Task: estimate the GGA-PBEsol result for O on the F site (2-fold site) in AgBF₅ (P4/n, No. 85) (dopant: O, 2.5%).
Answer: mean density of states in a window of roughly ±0.4 eV centred on E_F 0.236 states/eV per atom

Q: What does GGA-PBEsol give for Gd on the Nb site in L12 NbRu₃ (1-in-8 replacement)?
A: The lattice parameter a is 3.871 Å, the mean distance between the dopant and its 12 nearest neighbours is 2.832 Å and the relative variation of the volume per atom is 1.556 %.

Q: What does GGA-PBEsol give for Pb substituting for Bi in UBi2O6 (P-3m1) (1 in 8)?
A: The total magnetization of the cell is 0.999 μ_B and the largest local magnetic moment (spin contribution) is 0.150 μ_B.

Q: What does r²SCAN give for the (010) face of Mg₂AgInS₄ (magnesium silver indium sulfide) (Cm, No. 8) (film thickness 4.1 Å)?
A: The surface formation energy is 0.46 J m⁻².

Task: estimate the r²SCAN result for BaZrP₂ (barium zirconium phosphide) (C2/m, No. 12).
Answer: mean density of states in a window of roughly ±0.4 eV centred on E_F 0.161 states/eV per atom, arithmetic mean of the Voigt and Reuss shear moduli 47.05 GPa, Hill Young's modulus E_H 116.7 GPa, Voigt-Reuss-Hill Poisson ratio ν_VRH 0.241, longitudinal wave speed c_L in a polycrystal 5.344 km s⁻¹ and transverse wave speed c_T in a polycrystalline solid 3.123 km s⁻¹

Task: estimate the HSE06 result for the (001) face of BeTl₂GeTe₄ (I4̄2m, No. 121) (film thickness 6.5 Å).
Answer: surface formation energy 0.44 J m⁻²

Q: What does r²SCAN give for Ba₂SrV₂O₈ (barium strontium vanadium oxide) (R3̄m, No. 166)?
A: The conduction-band effective mass is 2.06 m0.

Q: What does r2SCAN+D3(BJ) give for a sheet of La2GeI2 (R-3m) (2 layers)?
A: The ionization energy is 5.06 eV.

Q: What does HSE06 give for YNiZn3 (P21/m)?
A: The mean density of states in a window of roughly ±0.2 eV centred on E_F is 0.499 states/eV per atom.

Q: What does r²SCAN give for Cr₂Pd₂Ag₃Au intermetallic (Fmmm, No. 69)?
A: The atomic volume is 16.2 Å^3/atom.

Task: estimate the LDA result for the (100) face of Zr₂N₂O (I4/mmm, No. 139) (film thickness 8.0 Å).
Answer: calculated bandgap 2.15 eV

Q: What does HSE06 give for the (100) face of Hf₂TiCrN₄ (hafnium titanium chromium nitride) (I4̄m2, No. 119) (film thickness 8.8 Å)?
A: The mean density of states in a window of roughly ±0.2 eV centred on E_F is 0.146 states/eV per atom, the spin polarization near the Fermi level is -6.21 % and the largest local magnetic moment (spin contribution) is 3.218 μ_B.

Q: What does r2SCAN+rVV10+SOC give for LaRh₂ZnSi (lanthanum rhodium zinc silicide) (P4/nmm, No. 129)?
A: The mean density of states in a window of roughly ±0.4 eV centred on E_F is 0.419 states/eV per atom.

Q: What does SCAN+rVV10 give for a (110) film of MgYAuCu (about 7 Å thick, with Ag for the outermost Au) (remark: doubtful)?
A: The mean density of states in a window of roughly ±0.2 eV centred on E_F is 0.475 states/eV per atom.

Task: estimate the HSE06 result for a neutral Ni-on-Al antisite (next to 11 Al and 1 Ni) in NiAl8 (I4/mmm) (27-atom cell, Ni-rich) (remark: doubtful: it includes the strain energy of another functional's geometry).
Answer: formation enthalpy -1.05 eV

Task: estimate the BEEF-vdW result for the (010) face of ordered PbS₀.₂Te₀.₈ (C2/m, No. 12) (film thickness 6.7 Å) (remark: doubtful: it includes the strain energy of another functional's geometry).
Answer: surface formation energy 0.47 J m⁻²

Task: estimate the MACE-MPA-0 (machine-learned potential) result for Ti₅NbCo₆ intermetallic (Immm, No. 71) (remark: without LO-TO splitting).
Answer: maximum zone-center phonon frequency (no LO-TO splitting) 292 cm-1

Task: estimate the GGA-PBEsol result for a neutral Sr-on-Ba antisite in ordered Ba₀.₅Sr₀.₅Al₂ (F4̄3m, No. 216) (relative to the pure elements, supercell of 24 atoms).
Answer: formation enthalpy -0.16 eV

Q: What does GGA-PBEsol give for Nb3TaC3 (Cmcm)?
A: The mean density of states in a window of roughly ±0.4 eV centred on E_F is 0.456 states/eV per atom.

Task: estimate the GGA-PBEsol result for the (101) face of Zr₄AuAs (zirconium gold arsenide) (P4/mcc, No. 124) (film thickness 8.4 Å).
Answer: surface formation energy 1.74 J m⁻²

Q: What does r²SCAN give for Cu₂HfP₂ (copper hafnium phosphide) (P3̄m1, No. 164)?
A: The mean density of states in a window of roughly ±0.4 eV centred on E_F is 0.131 states/eV per atom.

Task: estimate the HSE06 result for a neutral vacancy on the N sublattice in Zr₈ZnN₄ (zirconium zinc nitride) (P1̄, No. 2) (relative to the pure elements, supercell of 26 atoms) (remark: doubtful: it includes the strain energy of another functional's geometry).
Answer: formation enthalpy 4.08 eV

Task: estimate the BLYP result for the (010) face of Ti₄In intermetallic (Immm, No. 71) (film thickness 7.8 Å).
Answer: mean density of states in a window of roughly ±0.2 eV centred on E_F 1.870 states/eV per atom

Q: What does rVV10 give for Ge on the C site (next to 3 Nb and 1 Si) in ZrNb₂Si₂C₅ (P3m1, No. 156) (1-in-20 replacement)?
A: The mean density of states in a window of roughly ±0.4 eV centred on E_F is 0.290 states/eV per atom.